DFT results

formula	space group	case	theory	remark	result
SnSiO<sub>4</sub>	C222<sub>1</sub>	neutral missing Si atom, 24-atom cell	SCAN	-	net spin magnetisation per cell 4 μB; maximum spin magnetic moment on a single atom 0.935 μB
AlGaAs<sub>2</sub>	Cm	neutral missing As atom (site 1 of 4), 36-atom cell, from the pure elements	optB88-vdW	doubtful: it includes the strain energy of another functional's geometry	E<sub>f</sub> 2.96 eV
KWO<sub>3</sub>	Pm-3m	-	r2SCAN	-	cell parameter a 3.923 Å; mass per unit volume 7.450 g cm⁻³; mean nearest-neighbour (NN) spacing 2.124 Å; average distance between K and its 12 nearest neighbours 2.774 Å
Li<sub>4</sub>CaMgSi<sub>2</sub> (11-20)	R3m	4.5 Å film	PBE	doubtful: it includes the strain energy of another functional's geometry	surface energy σ 0.66 J m-2